* melt-quenched amorphous InGaZnO4 (quench rate 3 K/ps), Zn atom (neighbours O at 1.96, 2.00, 2.06 and 2.22 Å; H at 1.74 Å; nearest metal In at 2.86 Å; 1.74 Å from the defect) at an O vacancy holding one H (charge -1; as H on metal; the missing O was bonded to 2 Ga and 1 Zn; nearest metals Zn at 1.4 Å, Ga at 1.4 Å, Ga at 2.0 Å, Zn at 3.4 Å and Zn at 3.7 Å): LAK on r2SCAN geometries (remark: such values missed their lab check; a learned potential made the glass; it may ionize in a larger cell; metals trap two of the electrons, and in HSE06 such forms are almost never as stable as charge +1) C_Q(⁶⁷Zn) 32.9 MHz, EFG asymmetry parameter η 0.15
* amorphous InGaZnO_x (In/Ga/Zn molar ratio 1/1/2), Zn atom (bonded to 4 O; to 5 O without the defect; 2.39 Å from the defect) at an O vacancy holding one H (charge +1; as H on metal; the missing O was bonded to 1 In, 1 Ga and 2 Zn; nearest metals In at 2.0 Å, Zn at 2.3 Å, Zn at 2.4 Å, Ga at 2.7 Å and Zn at 3.5 Å): r²SCAN (remark: such values missed their lab check; a learned potential made the glass; includes a lasting rearrangement of the glass) C_Q(⁶⁷Zn) -21.0 MHz, EFG asymmetry parameter η 0.31